First-principles data

crystal & symmetry & case & method & remark & result \\
\hline
body-centered cubic W & - & - & WC & - & DOS within ~0.2 eV of E$_{F}$ 0.470 states/eV per atom; Fermi velocity averaged over the Fermi surface 8.062 10⁵ m/s \\
KNaF2 & R-3m & (11-20) surface, 7.0 Å film & HSE06@PBE & - & IP 7.7 eV \\
In$_{2}$AlGaO$_{6}$ & Cm & - & MACE-MPA-0+D3(BJ) (machine-learned potential) & - & ΔH$_{f}$ -2.2 eV per atom \\
In2SbAs & P-4m2 & Al substituting for In, 1 in 16 & DFT-PBEsol & - & length of lattice vector a 4.435 Å; length of lattice vector c 6.300 Å; mean distance between the dopant and its 4 nearest neighbours 2.587 Å; change in average atomic volume -1.215 % \\
SnCuPF & P4/mmm & neutral P vacancy, 32-atom cell, from the pure elements & DFT-PBEsol & doubtful: it includes the strain energy of another functional's geometry & ΔE$_{f}$ 1.2 eV \\
CdAl$_{4}$(10$\bar{1}$1) slab & R$\bar{3}$m & 5.0 Å slab & DFT-PBE & - & workfunction 4.0 eV \\
SnPtSe$_{4}$ & P$\bar{3}$m1 & Bi substituting for Sn (BiSn), site fraction 1/4 & optB86b-vdW & doubtful: it includes the strain energy of another functional's geometry & substitution energy 0.6 eV \\
Sr2HfTiO6 & I4/m & (100) surface, 5.5 Å film & MACE-MPA-0 (machine-learned potential) & - & surface energy σ 0.9 J/m^2 \\